Computed values

With DFT (r2SCAN), we obtain for Mg3PtAg2 (P-3m1) a mass that the first step gives off as Mg of 3.3 %.